According to r²SCAN, Ge3Si5 (space group R3m) (remark: without LO-TO splitting) has a highest zone-center phonon of 491 cm⁻¹.